Computed values

formula	case	theory	remark	result
amorphous InGaZnO_x (In/Ga/Zn molar ratio 2/1/1)	O atom (bonded to 1 In, 1 Ga and 1 Zn at 1.85 to 2.11 Å), quenched structure 2, no defects	LAK on r2SCAN geometries	such values missed their lab check; a learned potential made the glass	¹⁷O quadrupole coupling constant (C_Q) 4.83 MHz
amorphous InGaZnO_x (In/Ga/Zn molar ratio 2/2/1)	O atom (bonded to 1 In, 1 Ga and 1 Zn; 3.36 Å from the defect) at interstitial H (charge +1; as a hydroxyl; nearest metals In at 2.6 Å, Ga at 2.6 Å, In at 2.7 Å, Ga at 2.7 Å and Ga at 3.0 Å)	HSE06 on r2SCAN geometries	such values missed their lab check; a learned potential made the glass	¹⁷O quadrupole coupling constant (C_Q) -3.65 MHz
amorphous InGaZnO4 quenched at 270 K/ps	O atom (bonded to 1 In and 2 Ga at 1.82 to 2.09 Å), quenched structure 6, no defects	HSE06 on r2SCAN geometries	such values missed their lab check; a learned potential made the glass	¹⁷O quadrupole coupling constant (C_Q) 5.51 MHz
a-In-Ga-O (cation ratio In:Ga = 1:5)	O atom (bonded to 3 Ga; 3.35 Å from the defect) at interstitial H (charge +1; as a hydroxyl; nearest metals Ga at 2.5 Å, Ga at 2.5 Å, Ga at 2.7 Å, Ga at 2.8 Å and Ga at 3.1 Å)	r2SCAN meta-GGA	such values missed their lab check; a learned potential made the glass	¹⁷O quadrupole coupling constant (C_Q) 4.52 MHz; electric field gradient asymmetry parameter 0.65
amorphous InGaZnO_x (In/Ga/Zn molar ratio 2/1/2)	O atom (bonded to 1 In, 1 Ga and 1 Zn; 3.60 Å from the defect) at an O vacancy holding one H (charge -1; as H on metal; the missing O was bonded to 1 In, 1 Ga and 2 Zn; nearest metals Ga at 1.5 Å, In at 1.9 Å, Zn at 2.2 Å, In at 3.0 Å and In at 3.6 Å)	r2SCAN meta-GGA	such values missed their lab check; a learned potential made the glass; metals trap two of the electrons, and in HSE06 such forms are almost never as stable as charge +1	¹⁷O quadrupole coupling constant (C_Q) 4.78 MHz; electric field gradient asymmetry parameter 0.85
amorphous InGaZnO_x (In/Ga/Zn molar ratio 5/1/6)	O atom (bonded to 2 In and 2 Zn; 3.46 Å from the defect) at interstitial H (charge +1; as a hydroxyl; nearest metals Zn at 2.6 Å, Ga at 2.7 Å, Zn at 2.8 Å, Zn at 2.8 Å and In at 2.9 Å)	r2SCAN meta-GGA	such values missed their lab check; a learned potential made the glass; the sign means little, as η is near 1	¹⁷O quadrupole coupling constant (C_Q) -1.59 MHz; electric field gradient asymmetry parameter 0.94
amorphous InGaZnO_x (In/Ga/Zn molar ratio 2/3/1)	O atom (bonded to 2 In and 1 Zn at 1.85 to 2.14 Å), quenched structure 1, no defects	r2SCAN meta-GGA	such values missed their lab check; a learned potential made the glass	¹⁷O quadrupole coupling constant (C_Q) 3.13 MHz; electric field gradient asymmetry parameter 0.33
amorphous In-Ga-Zn oxide (In:Ga:Zn = 1:3:2)	O atom (bonded to 1 Ga and 2 Zn; 1.86 Å from the defect) at an O vacancy holding two H (charge +2; as one H on metal and a hydroxyl; the missing O was bonded to 2 Ga and 1 Zn; nearest metals Ga at 1.7 Å, Zn at 1.9 Å, Ga at 2.5 Å, Ga at 3.1 Å and In at 3.5 Å)	LAK on r2SCAN geometries	such values missed their lab check; a learned potential made the glass	¹⁷O quadrupole coupling constant (C_Q) 3.31 MHz